1. BiSiF7 in P21: r2SCAN bulk over shear modulus 1.54, longitudinal sound speed 4.17 km/s, transverse sound speed 2.46 km/s, mean sound speed 2.73 km/s, Debye temperature 344 K, minimum lattice thermal conductivity 0.91 W/(m K)
2. InP₅ in Pmc2₁: r²SCAN+rVV10 electron density of states mass 0.84 m_e, effective density of conduction states at 300 K 1.9e+19 per cm³, distance to the next conduction band 0.23 eV, hole mass 0.76 m_e, hole density of states mass 1.6 m_e, effective density of valence states at 300 K 4.9e+19 per cm³